Simulation summary

formula & symmetry & method & energy of mixing from CdHg3SeTe3 and CdHg3STe3 in the R3m structure [meV/atom] \\
\hline
Cd2 Hg6 S1 Se1 Te6 & #160 & DFT (PBEsol) & 0.657 \\